hybrid DFT (HSE06) predicts that a 2D sheet of HfSeTe (remark: doubtful) has an electron affinity of 5.13 eV.